| formula | space group | case | theory | volume [Å³/atom] |
|---|---|---|---|---|
| La2Ni4Zn3Ge3 | P6/mmm | - | DFT (PBEsol) | 16.0 |
| Ga4 S1 Se2 Te1 | P3m1 | P3m1 order with 12% unlike pairs | PET-OMAD-S+D3(BJ) (machine-learned potential) | 23.5 |